DFT results

Compound & Space group & Case & Theory & Result & expt. \\
\hline
CsSn3SiB7N7F11 & P1 & - & HSE06, of the electrons alone, at long wavelengths & refractive index 1.584; birefringence 0.205 & - \\
HgGe2Si20P6H6 & R-3 & - & DFT-r2SCAN & volume 21.8 Å³/atom & - \\
Zr3N4 & Cmcm & - & DFT-HSE06 & calculated band gap 0.70 eV & Zr3N4 (cubic Th3P4 type, I-43d): band gap 1.6 eV (direct; spectroscopy combined with theory, soft X-ray spectroscopy) \\
LiPt2Al4 & R-3m & wavelength: 800, thickness: 10 & DFT-PBEsol & least plasma energy over polarisations 7.21 eV; ratio of the second-greatest to the greatest of the three principal plasma energies 1; width of the clear window above the lowest plasmon 0.00 eV; reflectance at 800 nm 91 %; plasmonic quality −ε1/ε2 at 800 nm 4.24; lightness L* 83 & - \\